First-principles data

We ran HSE on substitutional gold complexed with an interstitial hydrogen atom in diamond cubic Si (#227) (charge -1, spin 1/2, about C1 symmetry, nucleus: Au with 1 H at 1.62 Å and 4 Si at 2.39 to 2.45 Å, part of the defect, 2.45 Å from the atom with the most spin) (remark: transition-metal guests' couplings missed their lab check; the orbital term is left out, and may be large) and found that its smallest-magnitude principal value of the ¹⁹⁷Au hyperfine tensor is 11.7 MHz, its middle-magnitude ¹⁹⁷Au hyperfine A-tensor eigenvalue is -41.9 MHz, its largest-magnitude ¹⁹⁷Au hyperfine A-tensor eigenvalue is -49.6 MHz and its core-polarization part of the isotropic ¹⁹⁷Au hyperfine coupling is -3.98 MHz.